Q: What does r2SCAN give for the (110) surface of NiGa (Pm-3m, cubic) (16.3 Å thick slab, relaxed (1×1) surface cell, cleaved between planes 2.03 Å apart, both surfaces terminated by Ni and Ga, Ga atom 2.17 Å below the topmost atom)?
A: The outward relaxation relative to the bulk-terminated position is 0.01 Å, the displacement parallel to the surface from the ideal bulk site is 0.00 Å, the Bader effective charge Q is 0.36 e and the shortest gallium-nickel distance is 2.401 Å.

Task: estimate the PBEsol result for the step edge parallel to [010] between (100) terraces of Ni (Fm-3m, cubic) (unreconstructed monolayer-high step modeled by a (501) vicinal slab with 8.7 Å terraces, at the Ni site having 11 neighbors within a radius of 2.94 Å).
Answer: atomic shift from the bulk-truncated position perpendicular to the vicinal plane (positive toward the vacuum) 0.04 Å, mean bond-length relaxation (d − d_bulk)/d_bulk -0.5 %, centre of the occupied d band (ε_d − E_F) -2.05 eV and on-site magnetic moment m 0.65 Bohr magnetons

Task: estimate the r2SCAN result for the (110) surface of AlSb (F-43m, cubic) (bulk cleaved between layers separated by 2.18 Å, 19.7 Å slab with Al and Sb in each outermost layer, after relaxation in the 1×1 cell, Al lying 2.34 Å inward of the outermost atom).
Answer: outward relaxation relative to the bulk-terminated position 0.09 Å, displacement parallel to the surface from the ideal bulk site 0.04 Å, Bader effective charge Q 1.70 e and shortest aluminum-antimony distance 2.683 Å

Q: What does PBEsol give for a kink in a ledge lying along [1-11] on the (110) surface plane of RuAl (Pm-3m, cubic) (unreconstructed (6 5 -2) vicinal, kink spacing 8.6 Å, terrace width 8.0 Å, kink with 0.5 excess Al atoms relative to bulk and terraces, averaged over Ru atoms with 10 neighbours within 3.09 Å)?
A: The atomic shift from the bulk-truncated position perpendicular to the vicinal plane (positive toward the vacuum) is -0.04 Å, the mean bond-length relaxation (d − d_bulk)/d_bulk is -0.8 % and the centre of the occupied d band (ε_d − E_F) is -1.89 eV.